We ran DFT-r2SCAN on titanium aluminum carbide (TiAl$_{8}$C$_{7}$) in No. 166 and found that its shear modulus is 122 GPa and its Young's modulus is 299 GPa.

When low quartz (silicon(IV) oxide) is calculated with DFT-r2SCAN, the shear modulus is 44 GPa and the Young's modulus is 96 GPa. In the lab, it shows a shear modulus of 45 GPa (quartz) and a Young's modulus of 76 GPa (quartz, single crystal, whisker, along whisker axis).

When Ba2La2Se5 in Cmcm is calculated with DFT-r2SCAN, the shear modulus is 18 GPa and the Young's modulus is 48 GPa.

We ran DFT-r2SCAN on Sr4AuCd3 in Pmm2 and found that its shear modulus is 10 GPa and its Young's modulus is 27 GPa.

We ran DFT-r2SCAN on GaRu2O6 in P321 and found that its shear modulus is 120 GPa and its Young's modulus is 308 GPa.

We ran r2SCAN+rVV10 on sodium thallium telluride (NaTlTe) in No. 129 and found that its shear modulus is 9 GPa and its Young's modulus is 24 GPa.

We ran DFT-r2SCAN on zirconium indium carbide (Zr$_{3}$InC) in No. 63 and found that its shear modulus is 84 GPa and its Young's modulus is 207 GPa.

When copper zinc gallium selenide (CuZnGaSe$_{3}$) in No. 20 is calculated with r2SCAN+rVV10, the shear modulus is 31 GPa and the Young's modulus is 82 GPa.

We ran DFT-r2SCAN on KDyTe2 in R-3m and found that its shear modulus is 20 GPa and its Young's modulus is 49 GPa.

We ran DFT-r2SCAN on CoCu$_{3}$Al$_{4}$ intermetallic in No. 123 and found that its shear modulus is 72 GPa and its Young's modulus is 186 GPa.

We ran DFT-r2SCAN on potassium tin selenide (K$_{3}$SnSe$_{3}$) in No. 14 and found that its shear modulus is 10 GPa and its Young's modulus is 26 GPa.

When K5GeAs3 in Pnma is calculated with DFT-r2SCAN, the shear modulus is 10 GPa and the Young's modulus is 25 GPa.